Computed values

Compound	Symmetry	Case	Method	out-of-plane strain ε⊥ for the (001) orientation [%]
In4SbSe3	#139	biaxially strained by -1% in the (001) plane	r²SCAN	0.869
Mg2GeO4	#122	biaxially strained by +3% in the (001) plane	HSE06	-3.167
TaNi6Cd	P4/mmm	-3% biaxial strain in the (001) plane	r²SCAN	3.718
IrPtNi3Al5	P4mm	+1.2% biaxial strain in the (001) plane	r²SCAN	-1.514
Sb2InSn	P4/mmm	-3% biaxial strain in the (001) plane	r²SCAN	0.781
Ni2Ge	#129	biaxially strained by +1% in the (001) plane	r²SCAN	-0.821
MnIrPt6	#139	biaxially strained by +1.2% in the (001) plane	r²SCAN	-1.411
Li2MnSiSe4	#121	biaxially strained by +1.5% in the (001) plane	HSE06	-1.812